{"formula": "Si0.5Ge0.5(100)-(2×1), with one H on each dimer atom", "case": "surface Si atom (bonded to 2 H and 2 Si; 0.1 Å below the adsorbate-free surface's top heavy atom) beside intact adsorbed CH2, coverage 0.82 per nm²", "xc": "r2SCAN on r2SCAN+rVV10 geometries", "remark": "one random arrangement of the alloy; partly dissociated, with a bond stretched by over 18%; at best metastable, as a reacted form is lower; a bond of the surface opens", "ground-state Bader charge of Si [e]": 0.94, "atoms-in-molecules (AIM) charge on Si with the core vacancy present and its charge counted [e]": -0.15}
{"formula": "Si(110), with one H on each top Si atom", "case": "surface Si atom (bonded to H and 3 Si; 2.0 Å below the adsorbate-free surface's top heavy atom) beside intact adsorbed RuO4, coverage 0.80 per nm²", "xc": "r2SCAN on r2SCAN+rVV10 geometries", "remark": "at best metastable, as a reacted form is lower; a bond of the surface opens", "ground-state Bader charge of Si [e]": 0.46, "atoms-in-molecules (AIM) charge on Si with the core vacancy present and its charge counted [e]": -0.78}
{"formula": "β-Si₃N₄ (101̄0) surface without adsorbates", "case": "surface Si atom (bonded to 3 N, and to F of the adsorbate; 0.4 Å above the adsorbate-free surface's top heavy atom; one of 2 alike) beside reacted WF6 (split into F4W (on N) and 2 × F (on Si)), areal coverage of 0.76 per square nanometer", "xc": "r2SCAN on r2SCAN+rVV10 geometries", "remark": "other products may be lower", "ground-state Bader charge of Si [e]": 3.14, "atoms-in-molecules (AIM) charge on Si with the core vacancy present and its charge counted [e]": 3.20, "spread of the Si 2p3/2 initial-state shifts across like atoms (highest minus lowest) [eV]": 0.07}